Computed values

Rh(CO) → Rh + CO (gas phase) was studied in r2SCAN-D4//ωB97X-D3(BJ) (remark: not checked against measurements; a ground state's spin is unsure; an atom's spin-orbit lowering may be too small), where its bond dissociation energy at 0 K equals 2.41 eV.

the gas-phase dissociation COCl2 → ClCO + Cl was studied in ωB97M-V//ωB97X-D3(BJ) (remark: not checked against measurements), where its bond dissociation energy at 0 K equals 3.30 eV.